First-principles data

Crystal & Case & Method & Remark & Result \\
\hline
tetragonal lanthanum fluorosulfide (001) covered by cubic trivanadium silicide (100) & - & r²SCAN+rVV10 & this method failed a lab check: work of separation & W$_{sep}$ 1.50 J/m² \\
interface between niobium(110) and strontium fluoride (111) (fluorite structure) & - & r²SCAN+rVV10 & this method failed a lab check: a work of adhesion's change between two substrates & W$_{sep}$ 0.61 J/m²; adhesion work (no more than twice the surface energy of the metal) 0.61 J/m²; equilibrium wetting angle θ$_{eq}$ 139 ° \\
Cr(110) on CaZrO3(001) (orthorhombic perovskite structure) & - & r²SCAN+rVV10 & - & interfacial distance 1.45 Å \\
Ga substituting for Si at the TiN(001)/Si(001) interface & 1.35×10¹⁴ cm⁻² & HSE & an idealized interface; the same calculation in r2SCAN failed its lab check & energy on the substitutional site in the interior of Si relative to the main interface site 1.45 eV; ΔE (substituting for Si in Si atomic layer 3, relative to the main interface site) 0.80 eV; energy of the substitutional solute in the first atomic layer on the Si side, relative to the primary interface site 0.00 eV \\
cubic gallium nitride (110)/cubic SiC$_2$N$_4$(110) interface & - & r²SCAN+rVV10 with HSE06 band edges & - & valence band discontinuity ΔE$_v$ (positive if higher in the film) 0.17 eV; conduction band discontinuity ΔE$_c$ (positive if higher in the film) -2.39 eV \\
diamond(110) with a scandium trialuminide overlayer & - & r²SCAN with HSE06 band edges & this method failed its lab check & Schottky barrier height for electrons 4.42 eV; Schottky barrier height for holes 0.87 eV \\
monoclinic yttrium orthosilicate (20$\bar{1}$) covered by hexagonal hafnium(10$\bar{1}$0) & - & r²SCAN+rVV10 & this method failed a lab check: work of separation & W$_{sep}$ 1.75 J/m² \\
O-terminated diamond(110) with a zinc overlayer & - & r²SCAN & - & interfacial energy 0.57 J/m² \\
Ti$_{0.6}$Be$_{0.4}$O$_{1.37}$N$_{0.15}$/gallium nitride heterojunction & - & r²SCAN & a learned potential made the glass & gate dielectric density 3.285 g/cm³; optical permittivity of the dielectric 4.534 \\
PtSTe/molybdenum diselenide heterobilayer & - & r²SCAN+rVV10 with HSE06 band edges & - & conduction band discontinuity ΔE$_c$ (positive if higher in the top layer) 0.033 eV \\
P63/mmc WS2(0001) on P4mm BaTiO3(100) & - & r²SCAN+rVV10 & - & W$_{sep}$ 0.49 J/m²; shortest film–substrate distance 2.85 Å; interfacial dipole shift -0.32 eV \\
orthorhombic molybdenum digermanide (100) covered by orthorhombic palladium monogermanide (101) & - & r²SCAN+rVV10 & - & W$_{sep}$ 3.59 J/m²; shortest film–substrate distance 2.49 Å; ΔΦ (film relative to the substrate) -0.03 eV \\
orthorhombic InGaN$_2$(110) [wurtzite (10-10)] covered by cubic sodium(110) & - & r²SCAN+rVV10 & - & shortest film–substrate distance 2.43 Å; interfacial dipole shift -1.13 eV \\
Cu2As on Ge(001) & - & r²SCAN with HSE06 band edges & this method failed its lab check & Schottky barrier height for electrons 0.25 eV; Schottky barrier height for holes 0.40 eV \\
gallium antimonide (110) with a TaPd$_3$ overlayer & - & r²SCAN with HSE06 band edges & this method failed its lab check & Schottky barrier height for electrons 0.36 eV; Schottky barrier height for holes 0.18 eV \\
interface between rhenium(0001) and tin dioxide (101) (rutile structure) & - & r²SCAN+rVV10 & the interface didn't stay intact & interfacial distance 1.17 Å \\
orthorhombic barium magnesium fluoride (010) covered by rhombohedral RbLuO$_2$(0001) & - & r²SCAN+rVV10 & - & W$_{sep}$ 0.29 J/m²; shortest film–substrate distance 2.80 Å; interfacial dipole shift -0.50 eV \\
R-3m Ba3As2O8(0001) on R3m MoS2(0001) & - & r²SCAN+rVV10 with HSE06 band edges & - & valence band discontinuity ΔE$_v$ (positive if higher in the film) -0.07 eV; conduction band discontinuity ΔE$_c$ (positive if higher in the film) 4.79 eV \\
KTa$_{0.25}$Nb$_{0.75}$O$_3$/silver tantalate, pseudomorphic on KTa$_{0.25}$Nb$_{0.75}$O$_3$(001) & - & a dielectric-dependent hybrid + SOC & this method failed a lab check: barrier for electrons & conduction band discontinuity ΔE$_c$ (positive if higher in the second layer) 0.756 eV \\
interface between Cu$_3$Au(111) and magnesium oxide (001) (rock salt structure) & - & r²SCAN+rVV10 with HSE06 band edges & - & Schottky barrier height for electrons 4.07 eV \\
Yb3Ge5 on O-terminated diamond(111) & - & r²SCAN with HSE06 band edges & this method failed its lab check & Schottky barrier height for electrons 4.15 eV; Schottky barrier height for holes 1.15 eV \\
Pm-3m ZrRu(110) on P213 ZrOS(110) & - & r²SCAN+rVV10 & this method failed a lab check: work of separation & W$_{sep}$ 2.32 J/m² \\
Hg$_{0.1875}$Zn$_{0.8125}$S$_{0.25}$Se$_{0.75}$/germanium, pseudomorphic on Ge(110) & - & HSE06 + SOC & this method failed a lab check: barrier for electrons & conduction band discontinuity ΔE$_c$ (positive if higher in the second layer) 0.189 eV \\
interface between potassium(110) and molybdenum monocarbide (10$\bar{1}$0) (tungsten carbide structure) & - & r²SCAN+rVV10 & - & W$_{sep}$ 1.40 J/m²; adhesion work (no more than twice the surface energy of the metal) 0.26 J/m²; equilibrium wetting angle θ$_{eq}$ 0 °; interfacial distance 2.48 Å \\
orthorhombic GeAsSe(001) covered by tetragonal Ca$_4$P$_2$O(001) & - & r²SCAN+rVV10 & - & W$_{sep}$ 0.51 J/m²; shortest film–substrate distance 3.07 Å; interfacial dipole shift -0.96 eV \\
cubic niobium(110) covered by cubic V$_3$Sn(110) & - & r²SCAN+rVV10 & - & W$_{sep}$ 4.79 J/m²; shortest film–substrate distance 2.31 Å; ΔΦ (film relative to the substrate) -0.88 eV \\
crystalline NbZrC$_2$/hafnium silicate gate stack, with 4.5 O/nm² at the interface & - & r²SCAN with HSE06 band edges & a learned potential made the glass; doubtful & Schottky barrier height for holes 4.651 eV \\
Mo0.5W0.5S2 on HfSSe & - & HSE06 with r²SCAN's spin-orbit shift & - & calculated energy gap of the bottom layer 1.411 eV; calculated energy gap of the top layer 2.051 eV \\
orthorhombic zinc germanium nitride (010)/orthorhombic barium carbonate (101) interface & - & r²SCAN+rVV10 with HSE06 band edges & - & valence band discontinuity ΔE$_v$ (positive if higher in the film) 1.63 eV; conduction band discontinuity ΔE$_c$ (positive if higher in the film) -1.37 eV \\
cubic ThRh$_3$(100) covered by tetragonal TaRu(101) & - & r²SCAN+rVV10 & - & W$_{sep}$ 5.07 J/m²; shortest film–substrate distance 2.42 Å; ΔΦ (film relative to the substrate) -0.27 eV \\
rhombohedral RbErO$_2$(10$\bar{1}$1)/cubic cesium lead chloride (110) interface & - & r²SCAN+rVV10 with HSE06 band edges & 4f levels left out & valence band discontinuity ΔE$_v$ (positive if higher in the film) -0.77 eV \\
cubic lithium orthoniobate (100) covered by monoclinic CuAl(001) & - & r²SCAN+rVV10 & - & shortest film–substrate distance 1.89 Å; interfacial dipole shift 1.32 eV \\